Computed values

crystal & symmetry & case & functional & result \\
\hline
Hg$_{3}$Mg$_{3}$Rb$_{4}$Te$_{8}$ & C2 & - & r²SCAN+rVV10 & volume 35.9 Å³/atom \\
CsCuSe$_{3}$Te & P2$_{1}$3 & - & r²SCAN & theoretical band gap 1.63 eV \\
AlC$_{2}$CsN$_{4}$ & Fdd2 & - & HSE & theoretical band gap 4.99 eV \\
(10-12)-oriented B$_{4}$YZr surface & P6/mmm & - & r²SCAN & E$_{surf}$ 2.37 J m-2 \\
AgIn$_{2}$SbTe$_{2}$ & I-4m2 & - & r²SCAN+rVV10 & net spin moment 0.00 Bohr magnetons per atom \\
ScSb3Te6 & C2/m & (001) surface & r²SCAN+rVV10 & ionisation energy 4.97 eV \\
F$_{4}$InOTa & P4/mmm & - & HSE & theoretical band gap 4.35 eV \\
Cs$_{4}$GePb$_{3}$ & P-43n & temperature: 300 & r²SCAN+rVV10 & r2SCAN-BTE phonon thermal conductivity at 300 K, maximised over all directions 0.23 W/(m·K); mean κ$_{lat}$ at 300 K with no phonon–isotope scattering (r2SCAN phonon BTE) 0.23 W/(m·K); four-phonon (4ph) share of scattering among the phonons responsible for heat transport at 300 K from the Peierls–Boltzmann equation in r2SCAN 8.8 %; phonon mean free path at which the normalized cumulative κ$_{L}$ reaches 0.5 (BTE with r2SCAN, T = 300 K) 26.6 nm; a-axis lattice thermal conductivity at 300 K (r2SCAN, phonon BTE) 0.23 W/(m·K); κ$_{ph}$(300 K) parallel to b from the Peierls–Boltzmann equation at the r²SCAN level 0.23 W/(m·K) \\
Ga$_{4}$K$_{4}$Sb$_{12}$SnZn$_{6}$ & I-43m & temperature: 300 & Boltzmann equation in PET-MAD, on a structure that the potential relaxed and DFT didn't & average lattice thermal conductivity at 300 K from the Boltzmann transport equation with a machine-learned potential 1.46 W/(m·K); largest principal value of the lattice thermal conductivity tensor at 300 K (machine learning interatomic potential, phonon BTE) 1.46 W/(m·K); Boltzmann-transport lattice thermal conductivity κ$_{l}$ along the poorest-conducting direction at 300 K from a machine-learned force field 1.46 W/(m·K); ratio of maximum to minimum directional lattice thermal conductivity at 300 K from the Boltzmann transport equation with a machine learning interatomic potential 1.00; orientation-averaged phonon thermal conductivity at 300 K excluding phonon-isotope scattering (BTE with MLIP force constants) 1.46 W/(m·K); average phonon linewidth as a percentage of frequency at 300 K from a BTE calculation with a machine learning potential (MLP) 2.06 % \\
BO$_{4}$V & I4$_{1}$/amd & - & r²SCAN & theoretical band gap 1.33 eV \\
BSe & P6$_{3}$/mmc & - & HSE06+D3 & theoretical band gap 2.13 eV \\
(11-20)-oriented Cd$_{2}$Mg$_{6}$S$_{7}$Se surface & P3m1 & - & r²SCAN & ionisation energy 6.01 eV \\
LiN$_{5}$Zr$_{4}$ & I4/m & - & r²SCAN & B$_{0}$ 230 GPa \\
Ba$_{3}$C$_{6}$Ni & P6$_{3}$/m & - & r²SCAN & shear modulus 19 GPa; E 51 GPa \\
AlGa$_{3}$ & Cm & - & r²SCAN & ρ 5.08 g/cm³; energy above the lowest-energy combination of other phases 27 meV per atom; cohesive energy (E$_{coh}$) 3.00 eV per atom; density of states at the Fermi level 0.13 per eV per atom \\
F$_{3}$Mg$_{2}$NbO$_{2}$ & Imm2 & - & Boltzmann equation in r²SCAN & fraction of the phonon thermal conductivity carried by interband tunneling at 300 K (r2SCAN BTE) 3.27 %; r2SCAN anisotropy ratio (max/min) of the lattice thermal conductivity κ$_{L}$ at 300 K 5.6; r2SCAN phonon thermal conductivity κ$_{ph}$ in the direction of poorest heat conduction at 300 K 4.17 W/(m·K); average frequency-normalised phonon broadening at 300 K at the r2SCAN level 1.0 %; average κ$_{L}$ at 300 K (BTE, r2SCAN) 13.81 W/(m·K) \\